Simulation summary

wurtzite AlN [P63mc], N on Al's site, charge -2, spin 1, about Cs symmetry, nucleus: Al with 4 N at 1.86 to 1.93 Å, 2.41 Å from the atom with the most spin, mean of 2 alike
functional: r2SCAN on HSE06 geometries
e²qQ/h of ²⁷Al: 8.27 MHz
Voronoi spin population of the atom: 0.030 electrons

corundum (Al<sub>2</sub>O<sub>3</sub>), C<sub>O</sub>–N<sub>O</sub>, charge +1, spin 1, about C1 symmetry, nucleus: Al with 4 O at 1.75 to 2.18 Å, 1 N at 1.90 Å and 1 C at 2.02 Å, 2.02 Å from the atom with the most spin
functional: r2SCAN on HSE06 geometries
remark: the ground state is unsure; the sign means little, as η is near 1
e²qQ/h of ²⁷Al: -8.36 MHz